Simulation summary

hafnium diselenide (0001) [P3̄m1]/titanium dioxide (101) [I4₁/amd] heterojunction by r2SCAN+rVV10 with HSE06 band edges => VBO (HfSe₂ relative to TiO₂) 2.41 eV, CBO (HfSe₂ relative to TiO₂) -0.183 eV
iron disulfide (100) [Pa3̄]/HfGeTe₄(010) [Cmc2₁] heterojunction by r2SCAN+rVV10 with HSE06 band edges => VBO (FeS₂ relative to HfGeTe₄) -1.35 eV, CBO (FeS₂ relative to HfGeTe₄) 0.234 eV
magnesium oxide (100) [Fm3̄m]/lanthanum oxyselenide (011̄1) [P3̄m1] heterojunction, coincidence cell 2 by r2SCAN+rVV10 with HSE06 band edges => VBO (MgO relative to La₂O₂Se) -1.14 eV, CBO (MgO relative to La₂O₂Se) 2.29 eV
yttrium nitride (100) [Fm3̄m]/beryllium sulfide (100) [F4̄3m] heterojunction by r2SCAN+rVV10 with HSE06 band edges => VBO (YN relative to BeS) 0.621 eV, CBO (YN relative to BeS) -2.39 eV
Pmc21 AlGaN2(100) [wurtzite (11-20)] on Pmc21 AlInN2(010) [wurtzite (10-10)] by r2SCAN+rVV10 with HSE06 band edges => VBO (AlGaN₂ relative to AlInN₂) -0.593 eV, CBO (AlGaN₂ relative to AlInN₂) 1.28 eV
magnesium chloride (0001) [P3̄m1]/CaGa₄O₇(100) [C2/c] heterojunction by r2SCAN+rVV10 with HSE06 band edges => VBO (MgCl₂ relative to CaGa₄O₇) -2.02 eV, CBO (MgCl₂ relative to CaGa₄O₇) 0.495 eV
strontium fluoride (110) [Fm3̄m]/aluminum fluoride (101̄4) [R3̄c] heterojunction, coincidence cell 3 by r2SCAN+rVV10 with HSE06 band edges => VBO (SrF₂ relative to AlF₃) 2.76 eV, CBO (SrF₂ relative to AlF₃) 1.09 eV
AlGaN₂(100) [Pmc2₁] [wurtzite (11-20)]/cadmium diphosphide (100) [Pna2₁] heterojunction by r2SCAN+rVV10 with HSE06 band edges => VBO (AlGaN₂ relative to CdP₂) -1.55 eV, CBO (AlGaN₂ relative to CdP₂) 0.722 eV
boron nitride (0001) [P6₃/mmc]/tin disulfide (0001) [P3̄m1] heterojunction by r2SCAN+rVV10 with HSE06 band edges => VBO (BN relative to SnS₂) 0.826 eV, CBO (BN relative to SnS₂) 4.06 eV
barium fluoride (111) [Fm3̄m]/CaMg₂As₂(0001) [P3̄m1] heterojunction, coincidence cell 2 by r2SCAN+rVV10 with HSE06 band edges => VBO (BaF₂ relative to CaMg₂As₂) -6.27 eV, CBO (BaF₂ relative to CaMg₂As₂) 0.719 eV
zinc oxide (112̄0) [P6₃mc]/silver zinc tin sulfide (001) [I4̄2m] heterojunction by r2SCAN+rVV10 with HSE06 band edges => VBO (ZnO relative to Ag₂ZnSnS₄) -0.809 eV, CBO (ZnO relative to Ag₂ZnSnS₄) 0.387 eV
silica(100) [P4₁2₁2]/zinc orthostannate (100) [Imma] [spinel (110)] heterojunction, coincidence cell 2 by r2SCAN+rVV10 with HSE06 band edges => VBO (SiO₂ relative to Zn₂SnO₄) -1.57 eV, CBO (SiO₂ relative to Zn₂SnO₄) 3.17 eV
zinc selenide (110) [F4̄3m]/thorium dioxide (110) [Fm3̄m] heterojunction by r2SCAN+rVV10 with HSE06 band edges => VBO (ZnSe relative to ThO₂) 2.39 eV, CBO (ZnSe relative to ThO₂) -1.30 eV
gallium arsenide (100) [F4̄3m]/silver copper sulfide (110) [Cmcm] heterojunction, coincidence cell 3 by r2SCAN+rVV10 with HSE06 band edges => VBO (GaAs relative to AgCuS) 0.489 eV, CBO (GaAs relative to AgCuS) 0.666 eV
Fm-3m K2S(110) on R-3m KPrS2(10-14) by r2SCAN+rVV10 with HSE06 band edges (remark: 4f levels left out) => VBO (K₂S relative to KPrS₂) 0.0464 eV, CBO (K₂S relative to KPrS₂) 0.326 eV
silica(101) [P4₁2₁2]/tungsten diselenide (0001) [P6₃/mmc] heterojunction by r2SCAN+rVV10 with HSE06 band edges => VBO (SiO₂ relative to WSe₂) -4.41 eV, CBO (SiO₂ relative to WSe₂) 1.73 eV
Fm-3m SrO(100) on R-3m MgCN2(11-20), fit 3 by r2SCAN+rVV10 with HSE06 band edges => VBO (SrO relative to MgCN₂) 0.100 eV, CBO (SrO relative to MgCN₂) -0.151 eV
Fm-3m RbCl(100) on Fm-3m LuN(100), fit 2 by r2SCAN+rVV10 with HSE06 band edges => VBO (RbCl relative to LuN) -4.02 eV, CBO (RbCl relative to LuN) 1.21 eV
Pnma SrHfO3(010) on Pnnm FeP2(101) by r2SCAN+rVV10 with HSE06 band edges => VBO (SrHfO₃ relative to FeP₂) -2.58 eV, CBO (SrHfO₃ relative to FeP₂) 1.55 eV
yttrium fluoride (101) [Pnma]/calcium molybdate (112) [I4₁/a] heterojunction by r2SCAN+rVV10 with HSE06 band edges => VBO (YF₃ relative to CaMoO₄) -2.23 eV, CBO (YF₃ relative to CaMoO₄) 3.27 eV
R-3m Sr3V2O8(0001) on R-3c Ga2O3(01-12) by r2SCAN+rVV10 with HSE06 band edges => VBO (Sr₃V₂O₈ relative to Ga₂O₃) -0.318 eV, CBO (Sr₃V₂O₈ relative to Ga₂O₃) 0.281 eV
Fm-3m NaF(100) on Fm-3m KI(100) by r2SCAN+rVV10 with HSE06 band edges => VBO (NaF relative to KI) -2.63 eV, CBO (NaF relative to KI) 1.49 eV
ceria(110) [Fm3̄m]/strontium titanate (110) [Pm3̄m] heterojunction by r2SCAN+rVV10 with HSE06 band edges => VBO (CeO₂ relative to SrTiO₃) -0.0102 eV, CBO (CeO₂ relative to SrTiO₃) 0.132 eV
boron nitride (0001) [P6₃/mmc]/germanium telluride (100) [Fm3̄m] heterojunction by r2SCAN+rVV10 with HSE06 band edges => VBO (BN relative to GeTe) -2.46 eV, CBO (BN relative to GeTe) 2.78 eV